- clean Si(001)-2×1, band of the symmetric Si-Cl stretch of Cl bonded to Si (one mode per cell) at the reacting site after the step SiH2Cl2(g) → SiHCl2* + H* (at neighbouring atoms of two dimers in one row (bare Ge and bare Ge)), 2.4 nm² cell: r2SCAN+rVV10 (remark: not checked against measurements; this method's intensities are noisy on Si and Ge, and weak ones by twofold or more; the product may have lower forms) IR intensity per cell with the field normal to the surface 13 km/mol
- α-cristobalite SiO₂(101) surface with 4.9 single silanol groups per nm², band of the bend of OH bonded to Si (the higher in wavenumber of 2 such; one mode per cell) at the reacting site before the step O-SiH2I* + H2O → O-SiH2(OH)* + HI (earlier: SiH2I2 binds at O-H and loses I as HI), cell area 1.6 nm²: DFT (PBEsol) (remark: not checked against measurements; rough, from few k-points) infrared intensity per cell, sum of the two in-plane polarizations 13 km/mol
- hydroxylated α-Al2O3(0001), with 15.3 bridging OH per nm², band of the Hf-O stretch of O bonded to two Al and Hf (mixed with the skeletal bend at Al bonded to six O; Al-O stretch of O bonded to two Al and Hf; one mode per cell) at the reacting site before the step O-HfCl3* + H2O → O-HfCl2(OH)* + HCl (earlier: HfCl4 binds at O-H and loses Cl as HCl), 1.4 nm² cell: r2SCAN+rVV10 (remark: not checked against measurements) IR intensity per cell with the field normal to the surface 120 km/mol
- clean (0001) surface of ruthenium, band of the antisymmetric N-C stretch of CH3 bonded to N (mixed with the rock of CH3 bonded to N; skeletal bend at Ru bonded to N and 9 Ru; one mode per cell) at the reacting site before the step NMe2* + H* → HNMe2 (earlier: HNMe2 dissociates at a bond to H), cell area 1.0 nm²: r2SCAN+rVV10 (remark: not checked against measurements) IR intensity per cell with the field normal to the surface 0.0 km/mol
- (0001) surface of β-Si₃N₄ bearing 6.0 NH₂ and 6.0 NH per square nanometer, band of the rock of NH2 bonded to Si (the higher in wavenumber of 2 such; one mode per cell) at the reacting site after the step N-H* + HfCp(NMe2)3 → N-Hf(C5H5)(NMe2)2* + HNMe2, cell area 1.5 nm²: rev-vdW-DF2 (remark: not checked against measurements; the product may have lower forms) IR intensity per cell with the field normal to the surface 3.3 km/mol
- hydroxylated monoclinic HfO2(-111), with 2.3 terminal OH and 2.3 bridging OH per nm², band of the bend of OH bonded to Hf (one mode per cell) at the reacting site before the step OH* + aniline → NHPh* + H2O, 1.3 nm² cell: r2SCAN+rVV10 (remark: not checked against measurements) IR intensity per cell with the field normal to the surface 26 km/mol
- clean Si0.5Ge0.5(001)-2×1, band of the wag of AsH2 bonded to Si (one mode per cell) at the reacting site after the step AsH3(g) → AsH2* + H* (at the two atoms of one dimer (bare Si and bare Si)), cell area 2.5 nm²: r2SCAN+rVV10 (remark: not checked against measurements; this method's intensities are noisy on Si and Ge, and weak ones by twofold or more; the product may have lower forms) IR intensity per cell with the field normal to the surface 4.8 km/mol
- (2×1)-reconstructed Ge(100) surface with each dimer capped by one OH and one H and all OH on the same side of the row, band of the Hf-Cl stretch of Cl bonded to Hf (the higher in wavenumber of 2 such; one mode per cell) at the reacting site after the step O-H* + HfCl4 → O-HfCl3* + HCl, cell area 1.3 nm²: DFT (PBEsol) (remark: not checked against measurements; the product may have lower forms; rough, from few k-points) infrared intensity per cell, sum of the two in-plane polarizations 30 km/mol